Simulation summary

Q: What does N12 give for Ru3Pt2PdNi6 [Pmm2] (remark: doubtful: it includes the strain energy of another functional's geometry)?
A: The E_f is 0.13 eV atom⁻¹.